Calculated properties

bilayer of H-MoSeTe (Se-Mo-Te from the bottom) on H-MoSeTe (Te-Mo-Se from the bottom) in AbA CbC stacking, registry given bottom first, anions in caps; rev-vdW-DF2 (remark: not checked against measurements); rigid-layer shear mode frequency 15.5 1/cm; wavenumber of the rigid-layer breathing mode 25.9 1/cm
parallel bilayer of CdI2-type ZnBr2 on GaSe in AbbA CaB stacking, anion positions in capital letters, lowest plane first, strained to remove the lattice mismatch; r2SCAN+rVV10 (remark: not checked against measurements; rough, as the fitted sliding curve is poor); rigid-layer shear mode frequency 12.8 1/cm